Computed values

When MnCr2VO8 [Cmmm] is calculated with r2SCAN+U, the lightness in the CIE L*a*b* color space is 56, the CIELAB a* is 7, the color parameter b* is -11 and the CIELAB chroma is 13.

When NbFeRuPt [Pmmm] is calculated with r²SCAN, the lightness in the CIE L*a*b* color space is 84, the CIELAB a* is -1, the color parameter b* is 0.00 and the CIELAB chroma is 1.

We ran r2SCAN+rVV10 on YSc5Sb6 [C2/m] and found that its lightness in the CIE L*a*b* color space is 72, its CIELAB a* is 1, its color parameter b* is 0.00 and its CIELAB chroma is 1.

We ran r²SCAN on Y2CuAu3Ga4 [P-4m2] and found that its lightness in the CIE L*a*b* color space is 78, its CIELAB a* is 2, its color parameter b* is 9 and its CIELAB chroma is 9.

We ran r²SCAN on Cr3RhN [Pm-3m] and found that its lightness in the CIE L*a*b* color space is 80, its CIELAB a* is 1, its color parameter b* is 4 and its CIELAB chroma is 4.

When BaPdAuGaSn [P4/nmm] is calculated with r²SCAN, the lightness in the CIE L*a*b* color space is 82, the CIELAB a* is 2, the color parameter b* is 12 and the CIELAB chroma is 12.

We ran r²SCAN on YPdIn2 [Cmcm] and found that its lightness in the CIE L*a*b* color space is 77, its CIELAB a* is 2, its color parameter b* is 1 and its CIELAB chroma is 2.

We ran r²SCAN on CeRuB2 [Pnma] and found that its lightness in the CIE L*a*b* color space is 76, its CIELAB a* is 0.00, its color parameter b* is 0.00 and its CIELAB chroma is 0.00.